Calculated properties

Q: What does r²SCAN give for orthorhombic CaZnAl₂ intermetallic (Cmcm)?
A: The interband ε_2 at 0.5 eV is 40, the interband ε_2 at 0.75 eV is 33, the interband ε_2 at 1 eV is 37, the interband ε_2 at 1.25 eV is 31, the interband ε_2 at 1.5 eV is 30 and the interband ε_2 at 2 eV is 28.

Q: What does r²SCAN give for tin-119 Mössbauer spectra of monoclinic palladium tin antimonide (Pd₈SnSb₂) (Cm)?
A: The δ_IS (Sn, rel. to CaSnO₃ or SnO₂) is 1.61 mm/s, the nuclear quadrupole splitting of Sn is -0.35 mm/s, the principal EFG component V_zz at the Sn site is 3.83 ×10²¹ V/m² and the EFG asymmetry parameter η at the Sn site is 0.86.